Formula & Symmetry & System & Theory & Result \\
\hline
PtPdMg & Imm2 & - & DFT (r2SCAN) & volumetric mass density 11.62 g cm⁻³; cohesive energy (E_coh) 4.38 eV/atom; electronic DOS g(E_F) 0.459 per eV per atom \\
CsWO6As & Fddd & - & DFT (r2SCAN) & theoretical direct band gap 3.56 eV \\
CdLiBSe3 & Cc & - & r2SCAN, static, by perturbation theory & d_powder(ω = 0) 18.39 pm/V; static SHG d_max (parallel polarizations) 27.41 pm/V \\
C14 Laves phase Cd2Yb & - & - & linear response in PBEsol & λ 0.21 \\
Ni2AlSi3 & Pn-3m & - & DFT (r2SCAN) & V/N 13 A^3/atom \\
Re3C & P63/mmc & - & PBEsol, quasi-harmonic to first order & direction-averaged linear CTE at room temperature from PBEsol 5.3 ppm/°C; PBEsol mean coefficient of linear thermal expansion (CLTE) between 300 and 1000 K 5.8 ppm/°C; mode-averaged Grüneisen parameter at room temperature calculated with the PBEsol functional 2.16; PBEsol thermal pressure coefficient at room temperature 6.30 MPa/K \\
CaTeBrF & P4/nmm & - & r2SCAN+rVV10 & spectral width of the transparent region above the lowest plasmon frequency 0.00 eV; hyperbolic bandwidth 0.97 eV; C* (CIE L*C*h) 10; CIELAB L* 58; a* -10; CIE b* 1 \\
Sb2O6S & C2 & orbitals: O S Sb & r2SCAN+D4 & theoretical difference between the minimum direct gap and the fundamental band gap of the freestanding monolayer 0.16 eV; isolated-layer ionization energy IE (work function if metallic) 6.60 eV; vacuum-level shift from one side of a freestanding layer to the other 0.00 eV; theoretical bulk-to-monolayer band-gap widening 0.64 eV; 2D magnetization M_2D of a freestanding layer 0 μB per nm² \\